Calculated properties

* H loss from cyclo[CCHCHCHCHCH]* to the surface, giving cyclo[CCCHCHCHCH]* + H*, on Ru(10-15): rev-vdW-DF2 dTS(C-H), breaking bond 1.62 angstrom, TS imaginary mode frequency with a frozen slab (absolute value) 856 cm-1, net QTAIM charge on the adsorbate in the transition state -0.81 e, ZPVE correction to the forward barrier height -0.17 eV